Q: What does DFT (r2SCAN) give for In_Co^{0} in Sc3CoIn2 (P4/mmm, no. 123) (24 atoms per supercell)?
A: The electronic DOS in a window of about ±0.4 eV centered on the Fermi energy is 0.491 states/eV per atom, the degree of spin polarisation around EF is -0.86 %, the M_tot per cell is 1.63 μB and the largest local spin magnetic moment μ_spin is 1.706 μB.

Task: estimate the r²SCAN+rVV10 result for Ta2VMoC2 (P3m1).
Answer: electronic DOS in a window of about ±0.4 eV centered on the Fermi energy 0.406 states/eV per atom

Task: estimate the DFT (PBEsol) result for PtPd6Ag (P4/mmm, no. 123).
Answer: electronic DOS in a window of about ±0.4 eV centered on the Fermi energy 1.469 states/eV per atom

Task: estimate the PBEsol+D3(BJ) result for the In2GaP2Sb (100) surface (I-4m2, no. 119) (10.5 Å thick).
Answer: E_vac − E_VBM 4.55 eV